Calculated properties

Hf2Zr2CN (Cmmm), Cl substituting for N, 1 in 4 by HSE → density of states within about 0.4 eV of the Fermi energy 0.368 states/eV per atom
Ba₂YSnO₆ (Fm-3m, #225), fluorine replacing oxygen (FO), 1/18 substitution by GGA-PBEsol → density of states within about 0.4 eV of the Fermi energy 0.704 states/eV per atom
CaIr₄Si₂ (P4₂/mnm, #136), neutral iridium on the calcium site (IrCa), supercell of 28 atoms by HSE → density of states within about 0.4 eV of the Fermi energy 0.421 states/eV per atom
Ir₆Zn₃AlGa₂ (Cmmm, #65) by HSE → density of states within about 0.4 eV of the Fermi energy 0.182 states/eV per atom, ΔH_mix relative to Ir₂ZnAl (P4/mmm) and Ir₂ZnGa (P4/mmm) 0.365 meV/atom
Ba₂Mg₄InGa₃ (P-4m2, #115), zinc replacing magnesium (ZnMg) (site 2 of 3), 1/16 substitution by r²SCAN+SOC → density of states within about 0.4 eV of the Fermi energy 0.566 states/eV per atom
ScTiPd₆ (P4/mmm, #123), neutral palladium on the titanium site (PdTi), supercell of 32 atoms by HSE (remark: doubtful) → density of states within about 0.4 eV of the Fermi energy 0.484 states/eV per atom
Hf₂TiNi₄Si₄ (Immm, #71) by HSE12 → density of states within about 0.4 eV of the Fermi energy 0.211 states/eV per atom
NbAg₃ (Fm-3m, #225) by r²SCAN → density of states within about 0.4 eV of the Fermi energy 0.516 states/eV per atom, modulus of rigidity (Hill average) 34.83 GPa, Young's modulus E in the Hill approximation 96.48 GPa, ΔE_mix vs. Im-3m Nb and Im-3m Ag 369.3 meV/atom, Hill-averaged Poisson ratio 0.385